Relaxed structures from a DFT study of F on O's site next to Y on Hf's site in HfZrO4 (Pc)

They can include metastable forms and reference structures, such as a clean host or a free molecule. Learned potentials proposed many of the starting structures, and made any amorphous part.

A periodic cell (FHf23O95YZr24), relaxed in HSE06:
144
Lattice="-5.2703 -10.0914 5.0721 -5.2277 5.0457 -10.1443 5.2845 -5.0457 -10.1443" pbc="T T T"
Zr -0.112 -1.179 -17.751
O -1.361 -4.867 -16.471
O -1.371 0.188 -16.476
O -3.279 -2.88 -15.862
O -0.678 -2.179 -15.941
Hf -2.427 -6.22 -15.204
Hf 0.222 -3.85 -15.243
Hf -2.413 -1.169 -15.205
O -1.171 -4.83 -13.973
O -1.162 0.187 -13.951
O -3.793 -5.228 -13.917
O -3.796 -0.18 -13.947
O -4.522 -7.915 -13.408
O -1.878 -7.204 -13.379
O -4.534 -2.87 -13.38
O 0.726 -2.876 -13.416
O -1.9 -2.157 -13.386
Zr -0.097 -6.152 -12.784
Zr -2.759 -8.916 -12.688
Zr -5.386 -6.23 -12.669
Zr 2.503 -3.866 -12.667
Zr -2.764 -3.843 -12.665
Zr -0.122 -1.184 -12.676
Zr -2.749 1.178 -12.671
O -4.022 -10.257 -11.404
O -1.426 -9.947 -11.433
O -4.038 -5.214 -11.379
O 1.209 -5.231 -11.418
O -1.402 -4.898 -11.418
O 3.869 -4.866 -11.404
O -3.994 -0.193 -11.403
O -1.368 0.185 -11.404
O -3.273 -7.883 -10.868
O -5.937 -7.233 -10.858
F -0.694 -7.148 -10.904
O 1.932 -2.862 -10.859
O -5.949 -2.178 -10.868
O -0.697 -2.199 -10.87
O -3.311 2.181 -10.865
O -3.319 -2.866 -10.842
Hf -2.431 -11.273 -10.131
Y 0.209 -8.98 -10.085
Hf -5.051 -8.915 -10.139
Hf -2.522 -6.152 -10.112
Hf 2.837 -6.231 -10.14
Hf 0.193 -3.872 -10.139
Hf -5.085 -3.847 -10.128
Hf -2.424 -1.171 -10.143
Hf -5.052 1.172 -10.138
O -3.827 -10.279 -8.876
O -3.822 -5.213 -8.858
O 1.44 -5.234 -8.885
O -6.436 -4.875 -8.869
O -1.202 -4.868 -8.888
O 4.077 -4.856 -8.871
O -3.802 -0.181 -8.88
O -6.428 0.174 -8.873
O -1.173 0.177 -8.882
O -1.249 -9.996 -8.798
O -1.864 -7.264 -8.417
O -1.909 -12.319 -8.335
O -4.511 -7.9 -8.348
O -7.16 -7.229 -8.331
O 3.364 -7.227 -8.34
O -4.537 -2.867 -8.324
O 0.715 -2.875 -8.339
O -7.145 -2.199 -8.327
O -1.909 -2.168 -8.331
O -4.532 2.173 -8.326
O 0.767 -7.893 -8.188
Zr -0.141 -11.295 -7.569
Zr -2.756 -8.927 -7.606
Zr 2.492 -8.906 -7.571
Zr -5.402 -6.235 -7.589
Zr -0.146 -6.227 -7.584
Zr -8.025 -3.868 -7.602
Zr 2.487 -3.871 -7.604
Zr -2.768 -3.838 -7.583
Zr -5.399 -1.179 -7.595
Zr -0.131 -1.179 -7.605
Zr -2.76 1.181 -7.612
O -4.017 -10.28 -6.328
O 1.229 -10.283 -6.291
O -1.395 -9.904 -6.295
O -9.277 -5.233 -6.329
O -4.027 -5.225 -6.333
O 1.236 -5.234 -6.327
O -6.651 -4.861 -6.327
O -1.402 -4.861 -6.329
O -4.014 -0.182 -6.339
O -1.386 0.188 -6.336
O -0.715 -12.289 -5.773
O -3.333 -7.895 -5.803
O -5.96 -7.236 -5.793
O -0.712 -7.227 -5.777
O -8.589 -2.86 -5.781
O -3.338 -2.851 -5.789
O 1.923 -2.861 -5.791
O -5.962 -2.174 -5.766
O -0.707 -2.197 -5.807
O -3.332 2.191 -5.804
Hf 0.186 -13.972 -5.068
Hf -2.445 -11.267 -5.053
Hf -5.061 -8.914 -5.066
Hf 0.184 -8.911 -5.052
Hf -7.698 -6.226 -5.067
Hf -2.452 -6.216 -5.058
Hf -5.077 -3.871 -5.065
Hf 0.188 -3.871 -5.064
Hf -2.422 -1.176 -5.077
O -3.82 -10.267 -3.798
O -1.194 -9.911 -3.784
O -9.084 -5.236 -3.806
O -3.834 -5.204 -3.819
O -6.457 -4.859 -3.808
O -1.195 -4.867 -3.806
O -3.83 -0.182 -3.823
O -1.196 0.167 -3.807
O -4.546 -7.912 -3.258
O -7.17 -7.23 -3.274
O -1.93 -7.216 -3.253
O 0.71 -2.874 -3.263
O -1.911 -2.183 -3.283
O -1.929 -12.266 -3.246
O -4.567 -2.855 -3.249
Zr -2.78 -8.903 -2.512
Zr -5.405 -6.222 -2.523
Zr -0.156 -6.213 -2.531
Zr -2.782 -3.861 -2.52
Zr -0.151 -1.189 -2.529
O -4.04 -10.285 -1.256
O -3.946 -5.325 -1.296
O -1.377 -4.838 -1.254
O -1.415 -9.909 -1.248
O -3.313 -2.81 -0.779
O -3.328 -7.939 -0.679
O -5.964 -7.23 -0.706
O -0.691 -2.174 -0.709
Hf -2.458 -11.27 0.007
Hf -5.081 -8.917 0.014
Hf -2.452 -6.216 0.005
O -3.836 -10.286 1.272
O -3.802 -5.283 1.337
O -4.574 -7.94 1.836

A periodic cell (FHf23O95YZr24, charge -2), relaxed in HSE06:
144
Lattice="-5.2703 -10.0914 5.0721 -5.2277 5.0457 -10.1443 5.2845 -5.0457 -10.1443" pbc="T T T"
Zr -0.12 -1.15 -17.817
O -1.448 -4.923 -16.5
O -1.361 0.268 -16.504
O -0.766 -2.101 -16.186
Hf -2.392 -1.165 -15.298
Hf -2.425 -6.222 -15.168
Y 0.083 -3.8 -15.188
O -3.842 -0.242 -13.991
O -1.251 0.193 -13.974
O -3.801 -5.19 -13.943
O -1.195 -5.003 -13.871
O -1.598 -2.452 -13.814
O -4.525 -7.896 -13.427
O -1.893 -7.285 -13.398
O -4.465 -2.838 -13.394
F 0.784 -2.829 -13.17
Zr -2.756 -8.923 -12.674
Zr -5.358 -6.204 -12.669
Zr -0.122 -6.24 -12.655
Zr -2.769 1.081 -12.667
Zr 2.606 -3.905 -12.619
Zr -2.718 -3.723 -12.615
Zr -0.412 -1.111 -12.535
O -4.023 -10.259 -11.442
O -1.378 -9.898 -11.402
O -3.992 -5.231 -11.395
O 1.265 -5.231 -11.392
O 3.914 -4.878 -11.408
O -1.353 -4.828 -11.365
O -4.057 -0.136 -11.394
O -1.279 0.418 -11.3
O -3.326 -7.897 -10.861
O -0.701 -7.232 -10.851
O -5.932 -2.188 -10.869
O -3.332 2.213 -10.872
O -5.925 -7.213 -10.847
O -3.324 -2.909 -10.755
O 1.98 -2.901 -10.8
O -0.656 -2.181 -10.769
Hf -2.437 -11.262 -10.157
Hf 2.817 -6.231 -10.163
Hf -2.421 -1.143 -10.225
Hf -5.051 -8.924 -10.144
Hf 0.194 -8.926 -10.146
Hf -2.434 -6.206 -10.136
Hf -5.057 -3.882 -10.117
Hf 0.214 -3.892 -10.106
Hf -5.063 1.195 -10.125
O -3.811 -10.256 -8.931
O -1.174 -9.922 -8.871
O -3.812 -5.239 -8.861
O 1.445 -5.236 -8.878
O -6.436 -4.879 -8.86
O -1.178 -4.88 -8.853
O 4.058 -4.839 -8.914
O -3.828 -0.169 -8.899
O -6.439 0.181 -8.876
O -1.18 0.182 -8.845
O 0.706 -7.922 -8.359
O 3.333 -7.24 -8.43
O -7.163 -2.189 -8.355
O -4.521 2.199 -8.362
O -1.943 -12.282 -8.338
O -4.553 -7.935 -8.32
O -7.16 -7.239 -8.309
O -1.921 -7.238 -8.328
O -4.563 -2.89 -8.287
O 0.713 -2.873 -8.304
O -1.915 -2.18 -8.315
Zr -0.142 -11.273 -7.605
Zr -2.794 -8.949 -7.617
Zr 2.486 -8.906 -7.615
Zr -0.149 -6.25 -7.596
Zr -5.404 -6.249 -7.582
Zr -8.015 -3.864 -7.606
Zr -2.771 -3.843 -7.596
Zr 2.487 -3.836 -7.626
Zr -5.386 -1.176 -7.585
Zr -0.17 -1.181 -7.594
Zr -2.785 1.165 -7.593
O 1.239 -5.218 -6.365
O -3.976 -0.244 -6.358
O -4.009 -10.287 -6.326
O 1.198 -10.274 -6.332
O -1.396 -9.902 -6.329
O -9.276 -5.224 -6.347
O -4.016 -5.226 -6.326
O -1.391 -4.861 -6.329
O -6.658 -4.847 -6.328
O -1.384 0.207 -6.305
O 1.878 -7.88 -5.862
O -0.721 -12.289 -5.817
O -3.32 -7.895 -5.797
O -0.703 -7.223 -5.774
O -3.318 -2.873 -5.754
O 1.922 -2.856 -5.791
O -8.594 -2.849 -5.804
O -5.961 -2.196 -5.781
O -0.714 -2.177 -5.774
O -3.31 2.238 -5.822
O -5.903 -7.154 -5.72
Hf 0.208 -13.95 -5.084
Hf -2.457 -11.257 -5.077
Hf 0.199 -8.92 -5.064
Hf -7.682 -6.238 -5.069
Hf -2.445 -6.212 -5.073
Hf -5.074 -3.874 -5.072
Hf 0.187 -3.877 -5.089
Hf -2.466 -1.148 -5.056
Hf -5.026 -8.897 -5.037
O -3.814 -10.269 -3.793
O -1.19 -9.893 -3.798
O -9.065 -5.201 -3.838
O -3.824 -5.237 -3.798
O -6.442 -4.866 -3.795
O -1.211 -4.848 -3.808
O -1.153 0.168 -3.792
O -3.767 -0.127 -3.741
O -7.172 -7.223 -3.251
O -1.906 -7.223 -3.26
O -4.544 -2.866 -3.273
O 0.713 -2.9 -3.286
O -1.919 -12.236 -3.249
O -4.525 -7.913 -3.215
O -1.922 -2.168 -3.241
Zr -2.767 -8.919 -2.511
Zr -5.412 -6.231 -2.529
Zr -0.158 -6.21 -2.543
Zr -2.784 -3.863 -2.542
Zr -0.114 -1.219 -2.544
O -4.031 -10.278 -1.258
O -4.036 -5.232 -1.26
O -1.422 -4.86 -1.263
O -1.398 -9.907 -1.245
O -3.326 -7.913 -0.702
O -5.942 -7.215 -0.699
O -3.37 -2.857 -0.743
O -0.725 -2.185 -0.743
Hf -2.437 -11.294 0.029
Hf -5.073 -8.918 -0.002
Hf -2.442 -6.223 0.004
O -3.821 -10.274 1.265
O -3.834 -5.229 1.264
O -4.573 -7.918 1.816

A periodic cell (FHf23O95YZr24), relaxed in DD-r2SCAN (20.5% exact exchange):
144
Lattice="-5.2573 -10.0683 5.0593 -5.2122 5.0342 -10.1186 5.2723 -5.0342 -10.1186" pbc="T T T"
Zr -0.108 -1.175 -17.708
O -1.345 -4.853 -16.43
O -1.356 0.192 -16.435
O -0.67 -2.17 -15.888
O -3.263 -2.878 -15.809
Hf -2.418 -6.204 -15.167
Hf 0.223 -3.845 -15.206
Hf -2.405 -1.164 -15.169
O -3.789 -5.223 -13.888
O -1.174 -4.812 -13.941
O -3.791 -0.187 -13.916
O -1.164 0.195 -13.92
O -4.517 -7.908 -13.366
O 0.719 -2.881 -13.372
O -1.88 -7.176 -13.335
O -4.528 -2.874 -13.337
O -1.901 -2.141 -13.342
Zr -0.095 -6.139 -12.752
Zr -2.749 -8.897 -12.66
Zr -5.369 -6.214 -12.64
Zr 2.5 -3.86 -12.638
Zr -2.754 -3.836 -12.637
Zr -0.118 -1.18 -12.646
Zr -2.738 1.174 -12.641
O -4.003 -10.238 -11.376
O -1.416 -9.922 -11.408
O -4.017 -5.205 -11.354
O 1.217 -5.224 -11.39
O -1.387 -4.88 -11.39
O 3.869 -4.851 -11.376
O -3.974 -0.196 -11.375
O -1.354 0.189 -11.377
F -0.688 -7.12 -10.865
O -3.258 -7.869 -10.83
O -5.915 -7.212 -10.819
O -3.304 -2.864 -10.803
O 1.933 -2.861 -10.82
O -5.927 -2.169 -10.829
O -0.689 -2.189 -10.829
O -3.297 2.171 -10.825
Hf -2.424 -11.245 -10.108
Y 0.206 -8.957 -10.065
Hf -5.036 -8.897 -10.116
Hf 2.83 -6.213 -10.116
Hf -2.513 -6.136 -10.091
Hf 0.194 -3.866 -10.116
Hf -5.069 -3.841 -10.105
Hf -2.417 -1.166 -10.119
Hf -5.037 1.168 -10.114
O -3.823 -10.264 -8.858
O 1.428 -5.231 -8.866
O -6.425 -4.857 -8.852
O -1.205 -4.849 -8.87
O 4.059 -4.837 -8.853
O -3.799 -0.189 -8.862
O -6.417 0.181 -8.854
O -1.176 0.184 -8.864
O -1.252 -9.967 -8.782
O -3.817 -5.21 -8.841
O -1.862 -7.238 -8.391
O -1.91 -12.279 -8.304
O -4.505 -7.893 -8.319
O -7.148 -7.201 -8.301
O 3.347 -7.199 -8.31
O -4.532 -2.872 -8.293
O 0.706 -2.881 -8.308
O -7.131 -2.183 -8.295
O -1.911 -2.152 -8.3
O -4.527 2.156 -8.295
O 0.756 -7.888 -8.154
Zr -0.138 -11.267 -7.553
Zr -2.747 -8.907 -7.589
Zr 2.489 -8.888 -7.554
Zr -5.385 -6.219 -7.573
Zr -0.143 -6.21 -7.566
Zr -8.001 -3.861 -7.586
Zr 2.482 -3.864 -7.587
Zr -2.758 -3.832 -7.567
Zr -5.381 -1.175 -7.578
Zr -0.128 -1.175 -7.589
Zr -2.75 1.176 -7.595
O -3.997 -10.26 -6.314
O 1.236 -10.263 -6.277
O -1.381 -9.878 -6.282
O -9.242 -5.225 -6.315
O -4.006 -5.217 -6.319
O 1.242 -5.226 -6.311
O -6.624 -4.845 -6.314
O -1.389 -4.846 -6.315
O -3.993 -0.186 -6.324
O -1.372 0.191 -6.321
O -3.32 -7.881 -5.778
O -5.94 -7.215 -5.768
O -0.706 -7.205 -5.75
O -8.561 -2.859 -5.753
O 1.923 -2.859 -5.765
O -3.325 -2.85 -5.762
O -0.7 -2.187 -5.78
O -3.319 2.181 -5.777
O -0.708 -12.256 -5.746
O -5.94 -2.163 -5.737
Hf 0.186 -13.942 -5.057
Hf -5.047 -8.896 -5.055
Hf -7.677 -6.209 -5.057
Hf -5.063 -3.864 -5.055
Hf 0.188 -3.864 -5.053
Hf -2.415 -1.171 -5.067
Hf -2.438 -11.239 -5.043
Hf 0.184 -8.893 -5.042
Hf -2.445 -6.199 -5.047
O -3.817 -10.251 -3.794
O -1.198 -9.881 -3.78
O -9.068 -5.232 -3.802
O -3.832 -5.2 -3.814
O -6.448 -4.841 -3.805
O -1.199 -4.847 -3.801
O -3.826 -0.189 -3.82
O -1.2 0.174 -3.802
O -7.159 -7.203 -3.258
O -1.914 -2.166 -3.266
O -1.933 -12.226 -3.229
O -4.542 -7.906 -3.241
O -1.933 -7.188 -3.236
O -4.564 -2.861 -3.228
O 0.7 -2.879 -3.245
Zr -2.771 -8.884 -2.509
Zr -5.391 -6.207 -2.52
Zr -0.154 -6.197 -2.526
Zr -2.773 -3.854 -2.516
Zr -0.149 -1.185 -2.524
O -4.02 -10.265 -1.254
O -3.928 -5.316 -1.295
O -1.365 -4.824 -1.253
O -1.403 -9.883 -1.247
O -3.299 -2.806 -0.766
O -3.315 -7.926 -0.664
O -5.945 -7.21 -0.693
O -0.685 -2.163 -0.694
Hf -2.452 -11.242 0.005
Hf -5.068 -8.899 0.012
Hf -2.446 -6.201 0.004
O -3.834 -10.27 1.263
O -3.799 -5.279 1.329
O -4.57 -7.933 1.841

A periodic cell (FHf23O95YZr24, charge -2), relaxed in DD-r2SCAN (20.5% exact exchange):
144
Lattice="-5.2573 -10.0683 5.0593 -5.2122 5.0342 -10.1186 5.2723 -5.0342 -10.1186" pbc="T T T"
Zr -0.115 -1.146 -17.781
O -1.438 -4.911 -16.458
O -1.345 0.273 -16.463
O -0.764 -2.097 -16.158
Hf -2.38 -1.16 -15.267
Hf -2.42 -6.202 -15.126
Y 0.082 -3.786 -15.145
O -3.829 -0.243 -13.958
O -3.804 -5.188 -13.915
O -1.255 0.191 -13.937
O -1.198 -4.987 -13.835
O -1.567 -2.447 -13.799
O -4.52 -7.89 -13.381
O -1.895 -7.258 -13.352
O -4.453 -2.837 -13.348
F 0.78 -2.843 -13.107
Zr -2.746 -8.904 -12.642
Zr -5.335 -6.183 -12.64
Zr -0.12 -6.222 -12.625
Zr 2.605 -3.899 -12.589
Zr -2.696 -3.685 -12.563
Zr -2.764 1.096 -12.645
Zr -0.407 -1.125 -12.506
O -4.004 -10.241 -11.413
O -1.365 -9.873 -11.375
O -3.969 -5.217 -11.367
O 1.274 -5.222 -11.364
O 3.917 -4.864 -11.381
O -4.036 -0.137 -11.371
O -1.333 -4.807 -11.333
O -1.279 0.404 -11.29
O -3.313 -7.885 -10.817
O -5.903 -7.19 -10.803
O -0.696 -7.21 -10.811
O 1.987 -2.903 -10.753
O -5.907 -2.178 -10.829
O -3.318 2.205 -10.84
O -3.303 -2.917 -10.681
O -0.629 -2.163 -10.705
Hf -2.413 -1.147 -10.197
Hf -2.432 -11.234 -10.133
Hf -5.039 -8.907 -10.118
Hf 0.194 -8.907 -10.122
Hf -2.427 -6.188 -10.112
Hf 2.811 -6.215 -10.141
Hf -5.046 -3.877 -10.089
Hf 0.219 -3.887 -10.077
Hf -5.049 1.185 -10.104
O -3.815 -10.249 -8.909
O -1.181 -9.892 -8.854
O 1.435 -5.234 -8.859
O 4.04 -4.819 -8.897
O -3.826 -0.181 -8.881
O -6.429 0.188 -8.858
O -3.812 -5.241 -8.84
O -6.427 -4.863 -8.842
O -1.184 -4.862 -8.833
O -1.185 0.19 -8.833
O 3.317 -7.213 -8.407
O -1.946 -12.243 -8.307
O -4.553 -7.933 -8.287
O 0.696 -7.916 -8.33
O -7.153 -7.211 -8.279
O -1.926 -7.213 -8.296
O 0.704 -2.882 -8.263
O -7.151 -2.175 -8.328
O -1.918 -2.16 -8.274
O -4.512 2.184 -8.34
O -4.563 -2.901 -8.246
Zr -0.14 -11.243 -7.589
Zr -2.788 -8.933 -7.599
Zr 2.482 -8.885 -7.597
Zr -5.385 -6.232 -7.565
Zr -0.147 -6.237 -7.577
Zr -7.992 -3.856 -7.588
Zr -2.763 -3.838 -7.579
Zr 2.485 -3.827 -7.609
Zr -5.373 -1.173 -7.566
Zr -0.167 -1.175 -7.58
Zr -2.778 1.159 -7.577
O 1.244 -5.209 -6.351
O -3.995 -10.271 -6.313
O 1.203 -10.252 -6.32
O -1.385 -9.876 -6.315
O -9.242 -5.215 -6.331
O -3.998 -5.221 -6.309
O -6.63 -4.836 -6.314
O -1.38 -4.847 -6.314
O -3.957 -0.249 -6.343
O -1.37 0.211 -6.294
O -0.713 -12.255 -5.79
O -3.309 -7.885 -5.769
O 1.874 -7.863 -5.84
O 1.924 -2.856 -5.761
O -8.566 -2.845 -5.778
O -5.943 -2.188 -5.753
O -3.297 2.228 -5.796
O -0.698 -7.202 -5.745
O -5.887 -7.142 -5.697
O -3.302 -2.874 -5.724
O -0.705 -2.166 -5.745
Hf 0.208 -13.917 -5.073
Hf -2.45 -11.23 -5.064
Hf 0.201 -8.903 -5.052
Hf -7.663 -6.22 -5.059
Hf -2.438 -6.198 -5.062
Hf -5.06 -3.865 -5.06
Hf 0.186 -3.87 -5.081
Hf -5.018 -8.882 -5.029
Hf -2.459 -1.143 -5.046
O -3.815 -10.254 -3.788
O -1.196 -9.86 -3.793
O -9.047 -5.194 -3.834
O -3.821 -5.233 -3.793
O -6.432 -4.85 -3.791
O -1.213 -4.83 -3.804
O -1.157 0.175 -3.788
O -3.763 -0.133 -3.735
O -4.541 -2.87 -3.255
O 0.701 -2.903 -3.27
O -1.92 -12.194 -3.228
O -4.524 -7.908 -3.201
O -7.161 -7.197 -3.236
O -1.909 -7.195 -3.241
O -1.924 -2.151 -3.222
Zr -2.76 -8.9 -2.51
Zr -5.397 -6.216 -2.525
Zr -0.156 -6.192 -2.538
Zr -2.777 -3.854 -2.539
Zr -0.114 -1.212 -2.539
O -4.01 -10.26 -1.256
O -4.018 -5.225 -1.258
O -1.412 -4.845 -1.262
O -1.385 -9.879 -1.245
O -3.314 -7.899 -0.691
O -5.924 -7.194 -0.685
O -3.36 -2.854 -0.732
O -0.719 -2.177 -0.731
Hf -2.433 -11.261 0.02
Hf -5.06 -8.899 -0.004
Hf -2.437 -6.206 0.001
O -3.819 -10.257 1.257
O -3.832 -5.225 1.255
O -4.57 -7.911 1.821

A periodic cell (FHf23O95YZr24), relaxed in r2SCAN:
144
Lattice="-5.2808 -10.1022 5.078 -5.2348 5.0511 -10.1561 5.2962 -5.0511 -10.1561" pbc="T T T"
Zr -0.106 -1.179 -17.777
O -1.354 -4.869 -16.488
O -1.364 0.193 -16.493
O -3.277 -2.884 -15.865
O -0.672 -2.18 -15.946
Hf 0.226 -3.857 -15.265
Hf -2.427 -6.225 -15.226
Hf -2.413 -1.168 -15.227
O -1.175 -4.824 -13.993
O -3.802 -0.191 -13.967
O -1.164 0.198 -13.972
O -3.8 -5.243 -13.938
O -4.54 -7.937 -13.415
O -1.891 -7.199 -13.386
O -4.552 -2.886 -13.387
O 0.719 -2.893 -13.423
O -1.913 -2.145 -13.392
Zr -0.094 -6.158 -12.801
Zr -2.759 -8.926 -12.709
Zr -5.391 -6.235 -12.689
Zr 2.512 -3.874 -12.687
Zr -2.764 -3.849 -12.686
Zr -0.117 -1.184 -12.695
Zr -2.749 1.178 -12.69
O -4.022 -10.273 -11.414
O -1.424 -9.955 -11.446
O -4.038 -5.223 -11.393
O 1.22 -5.242 -11.429
O -1.396 -4.896 -11.43
O 3.884 -4.867 -11.415
O -3.994 -0.198 -11.415
O -1.363 0.19 -11.416
O -3.272 -7.893 -10.868
O -5.942 -7.239 -10.857
F -0.69 -7.146 -10.903
O 1.942 -2.868 -10.858
O -5.953 -2.179 -10.867
O -0.692 -2.199 -10.867
O -3.311 2.182 -10.864
O -3.319 -2.871 -10.841
Hf -5.057 -8.926 -10.156
Hf 2.844 -6.235 -10.156
Hf 0.196 -3.879 -10.156
Hf -2.425 -1.17 -10.16
Hf -5.058 1.172 -10.154
Hf -2.434 -11.283 -10.147
Y 0.212 -8.99 -10.105
Hf -2.523 -6.155 -10.131
Hf -5.09 -3.854 -10.145
O -3.835 -10.301 -8.89
O 1.44 -5.251 -8.899
O -3.829 -5.23 -8.873
O -6.448 -4.871 -8.884
O -1.206 -4.862 -8.904
O 4.082 -4.85 -8.886
O -3.811 -0.192 -8.895
O -6.441 0.185 -8.888
O -1.176 0.187 -8.897
O -1.253 -9.999 -8.813
O -1.875 -7.26 -8.421
O -1.923 -12.319 -8.335
O -4.53 -7.923 -8.349
O -7.183 -7.223 -8.332
O 3.358 -7.221 -8.341
O -4.555 -2.884 -8.325
O 0.705 -2.893 -8.339
O -7.167 -2.188 -8.326
O -1.923 -2.156 -8.331
O -4.55 2.161 -8.327
O 0.756 -7.917 -8.184
Zr -0.137 -11.306 -7.582
Zr -2.758 -8.937 -7.619
Zr 2.501 -8.918 -7.584
Zr -5.408 -6.24 -7.603
Zr -0.144 -6.23 -7.597
Zr -8.035 -3.874 -7.617
Zr 2.495 -3.878 -7.618
Zr -2.769 -3.844 -7.597
Zr -5.403 -1.179 -7.609
Zr -0.126 -1.178 -7.62
Zr -2.761 1.18 -7.626
O -4.018 -10.295 -6.333
O 1.238 -10.298 -6.298
O -1.391 -9.91 -6.301
O -9.286 -5.243 -6.335
O -4.028 -5.235 -6.34
O 1.245 -5.244 -6.332
O -6.656 -4.861 -6.333
O -1.398 -4.862 -6.335
O -4.014 -0.187 -6.344
O -1.381 0.193 -6.342
O -0.711 -12.3 -5.765
O -3.335 -7.905 -5.796
O -5.966 -7.242 -5.787
O -0.709 -7.232 -5.769
O -8.6 -2.865 -5.773
O -3.339 -2.857 -5.781
O 1.931 -2.866 -5.784
O -5.966 -2.174 -5.757
O -0.703 -2.197 -5.8
O -3.333 2.191 -5.797
Hf 0.188 -13.99 -5.078
Hf -2.447 -11.277 -5.064
Hf -5.068 -8.926 -5.076
Hf 0.186 -8.922 -5.063
Hf -7.71 -6.23 -5.079
Hf -2.454 -6.221 -5.068
Hf -5.084 -3.877 -5.076
Hf 0.191 -3.877 -5.075
Hf -2.423 -1.175 -5.089
O -3.829 -10.288 -3.807
O -1.198 -9.911 -3.793
O -9.103 -5.252 -3.815
O -3.844 -5.22 -3.828
O -6.472 -4.854 -3.818
O -1.2 -4.861 -3.816
O -3.838 -0.192 -3.834
O -1.2 0.177 -3.816
O -4.566 -7.935 -3.253
O -7.195 -7.225 -3.271
O 0.699 -2.891 -3.258
O -1.925 -2.171 -3.279
O -1.945 -12.265 -3.241
O -1.946 -7.209 -3.248
O -4.588 -2.874 -3.239
Zr -2.782 -8.914 -2.52
Zr -5.413 -6.227 -2.533
Zr -0.153 -6.217 -2.539
Zr -2.783 -3.867 -2.529
Zr -0.148 -1.189 -2.536
O -4.041 -10.3 -1.256
O -3.946 -5.338 -1.298
O -1.373 -4.839 -1.255
O -1.412 -9.916 -1.248
O -3.312 -2.814 -0.768
O -3.329 -7.951 -0.664
O -5.971 -7.236 -0.693
O -0.688 -2.173 -0.695
Hf -2.461 -11.28 0.002
Hf -5.089 -8.929 0.009
Hf -2.454 -6.221 0.001
O -3.846 -10.307 1.268
O -3.81 -5.299 1.333
O -4.594 -7.962 1.847
